First-principles data

At the PBEsol ΔSCF on r2SCAN+rVV10 geometries level, amorphous InGaZnO4 with 6.9 OH per nm² (remark: its lab check passed, but had no case like this; one small patch, and a learned potential made the glass; the surface is metastable, as it has a lower form; its calibration, in a metal, may not carry over) shows a bulk-like In 3d5/2 binding energy at about 5 Å depth (vacuum-level reference, calibrated using one measured line) of 448.82 eV, a bulk-like Ga 2p3/2 binding energy at about 5 Å depth (vacuum-level reference, calibrated using one measured line) of 1121.49 eV and a bulk-like Zn 2p3/2 binding energy at about 5 Å depth (vacuum-level reference, calibrated using one measured line) of 1025.75 eV.
According to PBEsol ΔSCF on r2SCAN+rVV10 geometries, a surface In atom (bonded to 6 O; 1.2 Å below the surface's top heavy atom; one of 10 alike) of surface-hydroxylated bixbyite-structured In₂O₃(111) bearing 3.4 bridge-bonded OH per nm² (remark: its calibration, in a metal, may not carry over) has a binding energy E_b of the indium 3d5/2 level with respect to the vacuum level on a scale anchored to one measured peak of 448.58 eV.